Computed values

At the HSE06 on r2SCAN geometries level, an O atom (bonded to 2 Ga and 1 Zn; 2.85 Å from the defect) at an O vacancy (charge +2; the missing O was bonded to 1 Ga and 2 Zn; nearest metals Ga at 2.0 Å, Ga at 3.0 Å, Zn at 3.0 Å, Zn at 3.0 Å and Ga at 3.1 Å) in amorphous InGaZnO4 (cooled at 270 K/ps) (remark: such values missed their lab check; a learned potential made the glass; includes a lasting rearrangement of the glass) shows a ¹⁷O C_Q of 5.43 MHz. According to r²SCAN, an O atom (bonded to 3 Zn; 2.75 Å from the defect) at interstitial H (charge +1; as a hydroxyl; nearest metals In at 2.6 Å, In at 2.7 Å, Zn at 2.7 Å, Zn at 2.8 Å and Zn at 3.0 Å) in In-Ga-Zn oxide (amorphous, 2:1:2 metal atomic ratio) (remark: such values missed their lab check; a learned potential made the glass) has a ¹⁷O C_Q of 2.96 MHz and a η$_{Q}$ of 0.13. According to HSE06 on r2SCAN geometries, an O atom (bonded to 1 In, 1 Ga and 1 Zn at 1.85 to 2.15 Å) in In-Ga-Zn oxide (amorphous, 1:1:2 metal atomic ratio) (defect-free, quenched sample 6) (remark: such values missed their lab check; a learned potential made the glass) has a ¹⁷O C_Q of 6.89 MHz. According to HSE06 on r2SCAN geometries, an O atom (of a hydroxyl; neighbours Zn at 2.03 Å (which has 4 O), In at 2.29 Å (5 O); H at 0.988 Å; 0.99 Å from the defect) at interstitial H (charge -1; as a hydroxyl; nearest metals In at 2.6 Å, Zn at 2.6 Å, In at 2.7 Å, Zn at 2.7 Å and In at 2.8 Å) in In-Ga-Zn oxide (amorphous, 5:1:6 metal atomic ratio) (remark: such values missed their lab check; a learned potential made the glass; the structure isn't a minimum in HSE06; it may ionize in a larger cell; metals trap two of the electrons, and in HSE06 such forms are almost never as stable as charge +1) has a ¹⁷O C_Q of -5.45 MHz and a η$_{Q}$ of 0.55. According to HSE06 on r2SCAN geometries, an O atom (bonded to 2 In and 1 Ga; 3.58 Å from the defect) at interstitial H (charge -1; as a hydroxyl; nearest metals Zn at 2.2 Å, In at 2.4 Å, In at 2.6 Å, Ga at 2.7 Å and Zn at 3.2 Å) in In-Ga-Zn oxide (amorphous, 4:1:1 metal atomic ratio) (remark: such values missed their lab check; a learned potential made the glass; the structure isn't a minimum in HSE06; metals trap two of the electrons, and in HSE06 such forms are almost never as stable as charge +1; includes a lasting rearrangement of the glass) has a ¹⁷O C_Q of 4.67 MHz. At the r²SCAN level, an O atom (bonded to 1 In and 3 Zn; 3.14 Å from the defect) at an O vacancy holding one H (charge +1; as H on metal; the missing O was bonded to 1 In and 3 Zn; nearest metals Zn at 1.9 Å, Zn at 1.9 Å, Zn at 1.9 Å, In at 2.4 Å and Zn at 3.4 Å) in In-Ga-Zn oxide (amorphous, 1:1:4 metal atomic ratio) (remark: such values missed their lab check; a learned potential made the glass) shows a ¹⁷O C_Q of 2.13 MHz and a η$_{Q}$ of 0.66. According to LAK on r2SCAN geometries, an O atom (bonded to 4 In at 2.19 to 2.29 Å) in In-Ga-Zn oxide (amorphous, 4:2:3 metal atomic ratio) (defect-free, quenched sample 1) (remark: such values missed their lab check; a learned potential made the glass) has a ¹⁷O C_Q of 1.76 MHz.